{"formula": "interstitially incorporated Ir in amorphous SrTiO3", "case": "charge +3, Fermi level at mid-gap, mean over cells' lowest sites", "xc": "HSE06 on r2SCAN geometries", "remark": "not checked against measurements; a learned potential made the glass", "E_sol (ref. free Ir atom) [eV]": -4.24}
{"formula": "conversion of one adsorbed N2H4 to 2 adsorbed NH2 species on the iridium (211) surface precovered by CH2CHCH2 at an areal density of 1.8 per nm²", "case": "1.09 nm² cell", "xc": "r2SCAN+rVV10//rev-vdW-DF2", "remark": "not checked against measurements", "energy of reaction with all species adsorbed separately [eV]": -2.58}
{"formula": "amorphous In-Ga-Zn-O (In:Ga:Zn = 3:2:1)", "case": "O atom (neighbours Ga at 1.91 Å (which has 5 O), In at 2.06 Å (6 O), In at 2.18 Å (6 O), In at 2.32 Å (6 O); 2.36 Å from the defect) at an O vacancy (charge +2; the missing O was bonded to 3 In and 1 Zn; nearest metals In at 2.3 Å, In at 2.3 Å, Zn at 2.5 Å, In at 2.5 Å and Ga at 3.4 Å)", "xc": "LAK on r2SCAN geometries", "remark": "such values missed their lab check; a learned potential made the glass; includes a lasting rearrangement of the glass", "C_Q (e²qQ/h) of ¹⁷O [MHz]": 1.37, "electric-field-gradient (EFG) asymmetry η": 0.25}
{"formula": "titanium(IV) carbide", "sg": "Fm-3m, #225", "case": "P bound to the C vacancy, P next to 6 Ti, including the vacancy's formation, P taken from P2 gas, removed C referred to the pure element", "xc": "r2SCAN+rVV10 on rescaled r2SCAN geometries", "remark": "not checked against measurements", "heat of solution without zero-point correction [eV]": -0.05, "ΔE_sol (with r2SCAN ZPE correction) [eV]": 0.01}
{"formula": "W_Ga with an additional H near the a-SiO2/a-InGaZnO4 interface, model 2", "case": "1.8 Å into the amorphous InGaZnO4 from interface 1", "xc": "HSE06 hybrid DFT", "remark": "one site in one model; one charge is only metastable; the glass itself may hold the carrier; the passivant doesn't stay bonded at the defect; includes a wider rearrangement of the stack; not checked against measurements", "Et − Ev (+1/0), a-InGaZnO4 [eV]": 3.43}
{"formula": "HfO2", "sg": "Pca21", "case": "F on O's site next to Si on Hf's site, charge 0, spin 1/2, on the O site with 3 Hf at a mean 2.10 Å, about C1 symmetry, nucleus: O with 3 Hf at 2.06 to 2.11 Å, 3.0 Å from the atom with the most spin", "xc": "PBEsol on HSE06 geometries", "remark": "this charge is never the stable one; the electron may be partly the host's own", "isotropic hyperfine parameter a for ¹⁷O [MHz]": -26.8, "¹⁷O anisotropic hfi parameter (A∥ − a)/2 [MHz]": -3.30, "¹⁷O NQCC [MHz]": 1.25, "Voronoi atomic spin population ρ [electrons]": 0.047}
{"formula": "AlInP2", "sg": "P-4m2, #115", "case": "Mo_{i} center", "xc": "HSE06 hybrid DFT", "remark": "a lower state may be missing; less sure for a partly filled d or f shell; a charge may not be stable; this method missed its lab check", "triple donor level (+3/+2) above Ev [eV]": 0.06, "triple donor level (+3/+2) below Ec [eV]": 2.21}
{"formula": "dissociation of adsorbed RuCl2(CO)3 into adsorbed RuCl(CO)3 and Cl on Cl-precovered Ru(0001) (3.9 Cl atoms per nm²)", "case": "1.02 nm² cell", "xc": "harmonic transition-state theory on RPBE//rev-vdW-DF2", "remark": "the layer rearranges into a higher form than its reference, and a lower one may exist; may be too fast, as any rise to the separated fragments isn't counted", "log10 of the forward rate coefficient in s⁻¹ at 200 °C": 9.1, "log10 of the forward rate coefficient in s⁻¹ at 300 °C": 9.6, "log10 of the forward rate coefficient in s⁻¹ at 400 °C": 10.0}
{"formula": "ZB AlN containing 4.17% boron and 4.17% lanthanum (cation basis)", "case": "stress-free, one quasi-random Al44B2La2N48 cell", "xc": "r2SCAN meta-GGA", "remark": "not checked against measurements", "lattice parameter a [angstrom]": 4.391}
{"formula": "uncovered MgO(100) substrate", "case": "one impact of a neutral 25 eV Ar atom, incident along the normal, on a line that passes 1.09 Å from O at the top and 1.11 Å from Mg at the top, slab at 0 K, depths below the host's highest atom, negative above it", "xc": "r2SCAN molecular dynamics", "remark": "one trajectory, not a mean", "instantaneous depth of the bombarding particle 1.2 fs into the trajectory [angstrom]": -3.87, "instantaneous depth of the bombarding particle 7.1 fs into the trajectory [angstrom]": -3.22, "instantaneous depth of the bombarding particle 13 fs into the trajectory [angstrom]": -2.57, "instantaneous depth of the bombarding particle 19 fs into the trajectory [angstrom]": -1.92, "instantaneous depth of the bombarding particle 25.5 fs into the trajectory [angstrom]": -1.28, "instantaneous depth of the bombarding particle 28.7 fs into the trajectory [angstrom]": -1.04}
{"formula": "thermal ALD of CuAl2 on Al-terminated θ-CuAl2(001) from Cu(dmap)2, then AlH3(N(CH3)3)", "case": "doses: 10 Pa for 2 s then 100 Pa for 10 s, with 5 s purges, dmap: 1-dimethylamino-2-propoxide", "xc": "a mean-field microkinetic model on RPBE//rev-vdW-DF2 (worse than guessing on published processes)", "remark": "this model missed its lab check; the precursor already loosens a ligand as it lands; the model has no sink for the precursor's carbon, so any that stays limits growth; some by-products' volatility is assumed; saturation is unsure, as dense layers rebuild the surface; the cycles deposit an excess of the co-reactant's metal, with solid Al2O3 favoured; the co-reactant alone keeps depositing its own metal", "net per-cycle Al growth at 200 °C [atoms/nm²]": 420000, "net per-cycle Cu growth at 200 °C [atoms/nm²]": 0.00}
{"formula": "titanium disilicide", "sg": "Cmcm, #63", "case": "(H_{i} + V_{Ti}) complex", "xc": "r2SCAN + defect scattering theory", "remark": "not checked against measurements; another form may be the real one", "direction-averaged residual resistivity per atomic percent in the dilute limit [μΩ cm per at.%]": 76.2, "residual resistivity increase per at.% of defects along [100], dilute limit [μΩ cm per at.%]": 60.6, "Δρ0,b/c in the dilute limit [μΩ cm per at.%]": 130, "out-of-plane (c-axis) residual resistivity per at.%, dilute limit [μΩ cm per at.%]": 38.5}